We ran r2SCAN+rVV10 on CuAuIn2S4 [I-4] (remark: doubtful: it includes the strain energy of another functional's geometry) and found that its heat of formation is -0.55 eV atom⁻¹.

We ran DFT-PBEsol on CdIr2Sn2 [P-3m1, #164] (ε_biax = +2% in the (0001) plane) and found that its density of states within about 0.2 eV of the Fermi energy is 0.493 states/eV per atom, its ΔE vs. the undeformed cell is 8.112 meV/atom and its avg. in-plane stress (+ = tension) is 3.383 GPa.